Compound, Symmetry, Case, Method, Remark, Result
LiErGe, P-62m, "(0001) surface, ending in Er3Ge over Li3Ge2", DFT (r2SCAN), -, vacuum work function 3.7 eV
monoclinic Y₂Hf₂N₃, C2/m, "N vacancy migration, path: the easiest", r2SCAN on a learned potential's paths, -, activation energy for migration 2.90 eV
Ba3As14, P21/c, "Se on As's site, site 4e at 0.39 0.56 0.82, in the growth that favours it most", r2SCAN+rVV10 with HSE06 band edges, -, defect formation energy at mid-gap 1.49 eV
Zn₀.₆₂₅Mg₀.₃₇₅Se, P6₃mc, random mixed crystal, r2SCAN+rVV10, -, mean atomic volume 24 A^3/atom
monoclinic LaSbS₂Br₂, P2₁/c, "vacant Br site, Wyck. 4e, frac. coords [0.42, 0.12, 0.37]", r2SCAN+rVV10 with HSE06 band edges, further charges may be stable, emission bandwidth at 300 K for hole capture by a center of charge 0 0.52 eV
rutile tin(IV) oxide, -, pair made of substitutional Zn on the Sn site and substitutional Zn on the Sn site, hybrid DFT (HSE06), the host may rearrange around Zn_Sn–Zn_Sn(+2); the host may rearrange around Zn_Sn(+2), binding energy Eb (> 0 is attractive) for Fermi level at the valence band maximum 1.05 eV
monoclinic hafnium(IV) oxide, P2₁/c, pair made of substitutional La on the Hf site and a vacant O site, PBE0, -, (+2/+1) double donor level above the valence band 0.54 eV; (+1/0) donor level above the valence band 4.33 eV; (0/−1) acceptor level above the valence band 4.97 eV; (−1/−2) double acceptor level above the valence band 5.90 eV
GaNb4S8, F-43m, "neutral Nb vacancy, Nb-rich", DFT (r2SCAN), -, formation energy E_f 3.3 eV
hexagonal scandium(III) selenite, P6₃/m, "vacant O site, site multiplicity 12, Wyckoff letter i, coordinates 0.17, 0.75, 0.58", hybrid DFT (HSE06), further charges may be stable, (+2/+1) double donor level above the valence band 1.68 eV; (+2/+1) double donor level below the conduction band 4.03 eV; (+1/0) donor level above the valence band 2.38 eV; (+1/0) donor level below the conduction band 3.34 eV
high-barium disilicate, -, "vacant Ba site, 8f site at (0.16, 0.45, 0.44)", r2SCAN with HSE06 band edges, further charges may be stable, (−1/−2) double acceptor level above the valence band 2.49 eV; (−1/−2) double acceptor level below the conduction band 4.08 eV
rock salt erbium monophosphide, -, silicon dissolved at low concentration, DFT (r2SCAN), it replaces P, solution energy E_sol at solute saturation 1.05 eV; volume difference relative to the pure host 3.0 Å³ per solute atom
rhombohedral ZnPtF₆, R3̄, "(011̄2) facet, top layer a half-occupied layer of F, then 2 F and ZnPt", DFT (r2SCAN), -, occupied surface-state level above the bulk VBM 0.25 eV; depth of empty surface states below the conduction band minimum 0.19 eV; isotropic surface stress f (tensile positive) 0.6 N/m